monoclinic HfO2 (P21/c), Ba on Hf's site next to F on O's site, on the O site with 3 Hf neighbours at a mean 2.08 Å, net spin 1 μB at charge +2 and 0 μB at charge +1; r²SCAN (remark: one charge would lose its carrier to a band; the host also self-traps holes; from an extrapolated curve; such barriers missed their lab check, and real ones can be far lower); classical barrier to hole trapping by the defect in charge state +1, from configuration-coordinate curves 0.30 eV; Marcus barrier for hole capture in charge state +1 0.32 eV
rutile SnO2(110) hydroxylated with 4.7 terminal + 4.7 bridging OH nm⁻², with 0.8 OH nm⁻² exchanged for Br, reaction OH(surface) + 1/2 Br2(g) → Br(surface) + 1/2 O2(g) + 1/2 H2(g), 1.29 nm² surface cell; r²SCAN+rVV10 (remark: not checked against measurements; sensitive to the slab's thickness); ΔE_r averaged over coverage from 0 to this value 1.46 eV
HfSiO4 (I41/amd), N on O's site next to Si on Hf's site, charge -2, spin 1/2, about C1 symmetry, nucleus: O with 2 Si at 1.65 to 1.79 Å and 1 Hf at 2.22 Å, 1.79 Å from the atom with the most spin; DD-PBE0 on HSE06 geometries; ¹⁷O Fermi contact term -19.7 MHz; ¹⁷O anisotropic HFCC A_aniso (A∥ = A_iso + 2A_aniso) -6.42 MHz; quadrupolar coupling constant χ of oxygen-17 3.99 MHz; Voronoi atomic spin population ρ 0.036 electrons
reaction Co(tmeda)Cl2* + Si* → Co(tmeda)Cl* + SiCl* on Co/Si-terminated CoSi2(110), tmeda: tetramethylethylenediamine; r²SCAN+rVV10//rev-vdW-DF2 (remark: this method puts whole depositions too far uphill); ΔE of reaction with adsorbates at infinite separation -1.18 eV